First-principles data

r²SCAN gives ZrTiSi (I4/mmm) a density of 5.271 g/cm³, a mean distance to the nearest neighbour of 2.710 Å, a lattice constant a of 3.779 Å, a lattice constant c of 14.76 Å and a shortest distance from Ti to another atom of 2.672 Å.

r²SCAN predicts that CdBiSbTe (R3m) has a density of 5.983 g/cm³, a mean distance to the nearest neighbour of 2.870 Å, a lattice constant a of 4.502 Å, a lattice constant c of 27.07 Å and a mean distance from the Bi site to its 4 nearest neighbours of 3.160 Å.

r²SCAN predicts that Ta<sub>2</sub>W<sub>3</sub>Ru<sub>4</sub> (P-3m1) has a density of 15.64 g/cm³, a mean distance to the nearest neighbour of 2.603 Å, a lattice constant a of 4.437 Å, a lattice constant c of 8.203 Å and a mean distance from the Ru site to its 8 nearest neighbours of 2.750 Å.

r²SCAN gives SrAg4P2 (R-3m) a density of 6.938 g/cm³, a mean distance to the nearest neighbour of 2.693 Å, a lattice constant a of 4.474 Å, a lattice constant c of 24.07 Å and a mean distance from the Ag site to its first shell of neighbours of 2.821 Å.

r²SCAN gives CdZn<sub>3</sub>Se<sub>4</sub> (P-43m) a density of 5.360 g/cm³, a mean distance to the nearest neighbour of 2.487 Å, a lattice constant a of 5.783 Å and a mean distance from the Cd site to its 4 nearest neighbours of 2.621 Å.

HSE06 gives Cs2SnClBr5 (I4mm) a density of 4.000 g/cm³, a mean distance to the nearest neighbour of 2.870 Å, a lattice constant a of 7.826 Å, a lattice constant c of 11.11 Å and a mean distance from the Sn site to its 6 nearest neighbours of 2.591 Å.

r²SCAN gives NaBa<sub>2</sub>TaO<sub>5</sub> (Immm) a density of 5.993 g/cm³, a mean distance to the nearest neighbour of 2.256 Å, a lattice constant a of 4.012 Å, a lattice constant b of 6.310 Å, a lattice constant c of 12.23 Å and a mean distance from the Na site to its 10 nearest neighbours of 3.076 Å.

r²SCAN gives Ca<sub>3</sub>HgF<sub>8</sub> (Pm-3m) a density of 4.759 g/cm³, a mean distance to the nearest neighbour of 2.368 Å, a lattice constant a of 5.485 Å, a mean distance from Ca to its 8 nearest neighbours of 2.364 Å and a mean distance from Hg to its 8 nearest neighbours of 2.407 Å.

r²SCAN predicts that PdCu<sub>3</sub> (Cmcm) has a density of 9.899 g/cm³, a mean distance to the nearest neighbour of 2.544 Å, a lattice constant a of 5.270 Å, a lattice constant b of 8.860 Å, a lattice constant c of 4.269 Å and a mean distance from the Cu site to its 12 nearest neighbours of 2.602 Å.

r²SCAN gives ScPdP (F-43m) a density of 5.695 g/cm³, a mean distance to the nearest neighbour of 2.585 Å, a lattice constant a of 5.969 Å and a mean distance from the P site to its 4 nearest neighbours of 2.585 Å.

r²SCAN gives Rb<sub>2</sub>NaLi<sub>3</sub>H<sub>6</sub> (C2) a density of 2.110 g/cm³, a mean distance to the nearest neighbour of 2.149 Å, a lattice constant a of 5.757 Å, a lattice constant b of 10.49 Å, a lattice constant c of 5.758 Å and a β of the conventional cell of 92.31 °.

PBEsol predicts that CsKGa<sub>2</sub>Pb<sub>2</sub> (P4mm) has a density of 5.913 g/cm³, a mean distance to the nearest neighbour of 3.149 Å, a lattice constant a of 4.820 Å, a lattice constant c of 8.773 Å and a mean distance from the Ga site to its 4 nearest neighbours of 2.921 Å.

PBEsol gives SnCd4Se2Te3 (R3m) a density of 7.171 g/cm³, a mean distance to the nearest neighbour of 2.915 Å, a lattice constant a of 4.169 Å, a lattice constant c of 51.18 Å and a mean distance from the Cd site to its 6 nearest neighbours of 2.926 Å.

PBEsol predicts that LaYMn<sub>2</sub>Co<sub>2</sub>Sb<sub>4</sub> (C222) has a density of 7.764 g/cm³, a mean distance to the nearest neighbour of 2.673 Å, a lattice constant a of 6.055 Å, a lattice constant b of 10.99 Å, a lattice constant c of 6.059 Å and a mean distance from the Sb site to its 4 nearest neighbours of 2.507 Å.

r2SCAN+rVV10 gives SnSiSe<sub>3</sub> (P2<sub>1</sub>/c) a density of 4.625 g/cm³, a mean distance to the nearest neighbour of 2.363 Å, a lattice constant a of 7.491 Å, a lattice constant b of 10.91 Å, a lattice constant c of 7.008 Å and a β of the conventional cell of 105.8 °.

PBEsol predicts that PdAuIn (Imma) has a density of 11.39 g/cm³, a mean distance to the nearest neighbour of 2.738 Å, a lattice constant a of 5.692 Å, a lattice constant b of 7.270 Å, a lattice constant c of 5.893 Å and a mean distance from the Pd site to its 10 nearest neighbours of 2.760 Å.

r²SCAN predicts that HfZrC (Pmn2<sub>1</sub>) has a density of 9.294 g/cm³, a mean distance to the nearest neighbour of 2.288 Å, a lattice constant a of 3.382 Å, a lattice constant b of 5.458 Å, a lattice constant c of 5.454 Å and a mean distance from the Zr site to its 3 nearest neighbours of 2.325 Å.

In the lab, Na2S (fluorite, Fm-3m) shows a density of 1.86 g/cm³ (pycnometric). HSE06 predicts that anticotunnite sodium sulfide has a density of 2.031 g/cm³, a mean distance to the nearest neighbour of 2.776 Å, a lattice constant a of 7.116 Å, a lattice constant b of 4.298 Å, a lattice constant c of 8.344 Å and a mean distance from Na to its 3 nearest neighbours of 2.828 Å.

r²SCAN predicts that Zr<sub>2</sub>Ti<sub>3</sub>MoC<sub>6</sub> (P4/mmm) has a density of 6.104 g/cm³, a mean distance to the nearest neighbour of 2.185 Å, a lattice constant a of 3.170 Å, a lattice constant c of 13.38 Å and a mean distance from the Mo site to its 6 nearest neighbours of 2.202 Å.

r²SCAN gives Au<sub>2</sub>SbTe (P-6m2) a density of 10.98 g/cm³, a mean distance to the nearest neighbour of 2.861 Å, a lattice constant a of 4.443 Å and a mean distance from the Au site to its 8 nearest neighbours of 2.912 Å.

r²SCAN gives BeZnSnPbAs4 (I-4) a density of 5.978 g/cm³, a mean distance to the nearest neighbour of 2.398 Å, a lattice constant a of 5.778 Å, a lattice constant c of 11.65 Å, a mean distance from Sn to its 4 nearest neighbours of 2.620 Å and a mean distance from Pb to its 4 nearest neighbours of 2.722 Å.

HSE06 gives SrZnO<sub>2</sub> (strontium zinc oxide) (P3<sub>1</sub>21) a density of 5.036 g/cm³, a mean distance to the nearest neighbour of 2.058 Å, a lattice constant a of 5.686 Å, a lattice constant c of 6.537 Å and a mean distance from the Sr site to its 4 nearest neighbours of 2.478 Å.

r²SCAN gives Hf4SiGe3 (Pm) a density of 11.18 g/cm³, a mean distance to the nearest neighbour of 2.650 Å, a lattice constant a of 5.300 Å, a lattice constant b of 3.872 Å, a lattice constant c of 6.951 Å and a β of the conventional cell of 90.20 °.

r²SCAN gives AgCu<sub>6</sub>Ge (P-6m2) a density of 9.232 g/cm³, a mean distance to the nearest neighbour of 2.570 Å, a lattice constant a of 5.229 Å, a lattice constant c of 4.268 Å and a mean distance from the Ag site to its 12 nearest neighbours of 2.629 Å.

HSE06 predicts that NaRbS (P42/mmc) has a density of 2.391 g/cm³, a mean distance to the nearest neighbour of 3.165 Å, a lattice constant a of 5.181 Å, a lattice constant c of 7.269 Å and a mean distance from the Na site to its 4 nearest neighbours of 3.165 Å.

r²SCAN gives NaAgNb6O16 (C2) a density of 5.267 g/cm³, a mean distance to the nearest neighbour of 1.911 Å, a lattice constant a of 9.701 Å, a lattice constant b of 11.88 Å, a lattice constant c of 5.166 Å and a β of the conventional cell of 91.32 °.

r²SCAN gives ZrAgSn (P63mc) a density of 8.489 g/cm³, a mean distance to the nearest neighbour of 2.836 Å, a lattice constant a of 4.695 Å, a lattice constant c of 6.511 Å and a mean distance from the Ag site to its 7 nearest neighbours of 2.907 Å.

r²SCAN predicts that CdSnSe<sub>2</sub> (P4/mmm) has a density of 6.465 g/cm³, a mean distance to the nearest neighbour of 2.922 Å, a lattice constant a of 4.135 Å, a lattice constant c of 5.845 Å and a mean distance from the Sn site to its 6 nearest neighbours of 2.923 Å.

HSE06 gives Mg<sub>2</sub>Nb<sub>2</sub>S<sub>7</sub> (C2/m) a density of 2.790 g/cm³, a mean distance to the nearest neighbour of 2.354 Å, a lattice constant a of 7.686 Å, a lattice constant b of 11.23 Å, a lattice constant c of 6.381 Å and a β of the conventional cell of 97.20 °.

PBEsol predicts that Zr<sub>2</sub>HfGa<sub>5</sub> (I4mm) has a density of 8.476 g/cm³, a mean distance to the nearest neighbour of 2.707 Å, a lattice constant a of 6.219 Å, a lattice constant c of 7.189 Å and a mean distance from the Zr site to its 14 nearest neighbours of 3.047 Å.

r2SCAN+rVV10 gives PdGeTe<sub>4</sub> (P2/m) a density of 7.174 g/cm³, a mean distance to the nearest neighbour of 2.718 Å, a lattice constant a of 6.450 Å, a lattice constant b of 4.018 Å, a lattice constant c of 6.754 Å and a β of the conventional cell of 114.3 °.

r²SCAN predicts that K2SiGeH6 (Pm) has a density of 1.863 g/cm³, a mean distance to the nearest neighbour of 1.822 Å, a lattice constant a of 4.777 Å, a lattice constant b of 5.328 Å, a lattice constant c of 6.892 Å and a β of the conventional cell of 110.0 °.